DFT results

Compound & Symmetry & Method & Result \\
\hline
TiZnO3 & R-3c & SevenNet-0 (machine-learned potential) & Hill shear modulus 83.98 GPa; Hill Young's modulus E_H 221.1 GPa; stiffness matrix element C11 365.8 GPa; stiffness matrix element C12 186.0 GPa; stiffness matrix element C13 130.0 GPa; stiffness matrix element C33 244.8 GPa \\
B6N5Sb & R32 & HSE06@PBE & calculated bandgap energy 1.45 eV \\